Computed values

Calculations on Os at the In position (OsIn) in zinc-blende InP (space group F-43m) (in the q = +1 charge state) with r²SCAN (remark: such values missed their lab check, which had only other elements; one k-point can split like atoms by about 0.3 eV) yield an initial-state EB(defective) − EB(pristine) for P 2p, averaged over 4 atoms 2.3 Å from the defect center of 0.73 eV and an initial-state EB(defective) − EB(pristine) for In 3d, averaged over 11 atoms 4.1 Å from the defect center of 0.27 eV.

With HSE06 on r2SCAN geometries, we obtain for an O atom (bonded to 4 In; to 3 In without the defect; 2.65 Å from the defect) at interstitial H (charge -1; as a hydroxyl; nearest metals In at 2.6 Å, In at 2.7 Å, In at 2.7 Å, In at 2.9 Å and In at 3.5 Å) in amorphous In2O3 (remark: such values missed their lab check; a learned potential made the glass; it may ionize in a larger cell; metals trap two of the electrons, and in HSE06 such forms are almost never as stable as charge +1; includes a lasting rearrangement of the glass) a NQCC C_Q for ¹⁷O of -2.27 MHz.

Calculations on a complex of C at the O position and Li at the Ga position (CO–LiGa) in β-Ga2O3 (space group C2/m) (charge +2, on the O site with 3 Ga at 1.84 to 1.94 Å, the O site with 4 Ga at 1.87 to 2.07 Å and the Ga site with 6 O at 1.94 to 2.08 Å, atom: O with 1 C at 1.30 Å, 1 Ga at 2.01 Å and 1 Li at 2.25 Å, part of the defect) with PBEsol ΔSCF on r2SCAN geometries (remark: such values missed their lab check) yield a ΔEB(O 1s) relative to the perfect-crystal O site average of 2.20 eV.

With HSE06, we obtain for a complex of Mg at the Hf position and Nb at the Hf position (MgHf–NbHf) in monoclinic HfO2 (charge -2, spin 1/2, about C1 symmetry, nucleus: Nb with 7 O at 1.92 to 2.31 Å, part of the defect and with the most spin) (remark: transition-metal guests' couplings missed their lab check; the orbital term is left out, and may be large) an anisotropic hyperfine constant b of ⁹³Nb (A∥ = a + 2b) of 111 MHz.

With r²SCAN, we obtain for an In atom (bonded to 6 O; 2.84 Å from the defect) at interstitial H (charge -1; as a hydroxyl; nearest metals In at 2.5 Å, In at 2.7 Å, In at 2.8 Å, In at 2.8 Å and In at 3.1 Å) in a-InZnO (In:Zn = 1:1) (remark: such values missed their lab check, which had only other elements; a learned potential made the glass; it may ionize in a larger cell; metals trap two of the electrons, and in HSE06 such forms are almost never as stable as charge +1) a ¹¹⁵In quadrupolar coupling constant C_Q of 183 MHz and an electric-field-gradient (EFG) asymmetry η of 0.26.

Calculations on GeO2(110) (rutile, initially clean) + 5.6 HF(ads) per nm² (A = 1.07 nm² per surface cell) with r2SCAN+rVV10 (remark: from a provisional projection; sensitive to the slab's thickness) yield an average F–Ge ICOHP of added F bonded to 1 Ge of -6.55 eV and a mean BO(F–Ge) by ICOBI, added F bonded to 1 Ge of 0.54.

Calculations on an O vacancy with added 2 F (charge 0; 1.4 Å into the amorphous HfO2 from the interface; nearest its centre are F at 0.8 Å, F at 1.6 Å and Hf at 1.9 Å) in a stack of a-HfO2/a-InGa3Zn2O8 stack with PBEsol on HSE06 geometries (remark: atoms' shifts narrowly missed their lab check; one small model of the interface; includes a wider rearrangement of the stack) yield a defect-induced initial-state Zn 2p core-level shift for one atom 4.8 Å from the defect center of 0.08 eV.

With HSE06, we obtain for interstitial hydrogen near the interface between HfO2 and Si(001) (0.5 Å into the Si from interface 2, the lower (001) face of Si against HfO2, bonded to 1 O at charge +1, bonded to 2 Hf at charge -1) (remark: one site in one model; one charge is only metastable; its depth differs with its charge; this method missed its lab check) a +1/0 trap level above the silicon valence band edge of 2.31 eV, an EC − Et (+1/0, Si) of -1.19 eV, a (+1/0) charge transition level above the a-HfO2 VBM of 5.18 eV, an energy from the +1/0 transition level up to the amorphous HfO2 CBM of 0.38 eV, a 0/-1 trap level above the silicon valence band edge of -0.54 eV and an EC − Et (0/-1, Si) of 1.67 eV.